According to rev-vdW-DF2, monoclinic Ra2SrWO6 (space group C2/m, #12) (remark: doubtful: it includes the strain energy of another functional's geometry) has a ΔEf of -2.91 eV/atom. At the PET-OMat-S (machine-learned potential) level, orthorhombic HfWSi (space group Fmmm, #69) shows a ΔEf of -0.41 eV/atom. At the rVV10 level, trigonal ZrSn3S3Se5 (space group P3m1, #156) shows a ΔEf of -0.64 eV/atom. According to r2SCAN, Sr2TeH2 (space group I4/mmm) has a ΔEf of -1.21 eV/atom.